Computed values

the reaction MoCp(CO)2(NO)* → MoCp(CO)2* + NO* on Mo(110) precovered with 6.8 O per nm² (1.75 nm² of surface per periodic cell) was studied in optB88-vdW//rev-vdW-DF2 (remark: the same calculation in rev-vdW-DF2 missed its lab check on clean surfaces' barriers; only an estimate, as no saddle converged), where its apparent activation barrier, referenced to the gas-phase reactant equals -4.16 eV and its transition-state energy relative to that on the clean surface, both referenced to the gas phase equals 1.26 eV.
HCOOH* dissociation to COOH* + H* on CH₂CHCH₂/Ru(0001) with 2.9 CH₂CHCH₂ species/nm² (1.02 nm² of surface per periodic cell) was studied in RPBE//rev-vdW-DF2 (remark: any barrier to entering the layer is left out), where its apparent activation barrier, referenced to the gas-phase reactant equals 0.91 eV.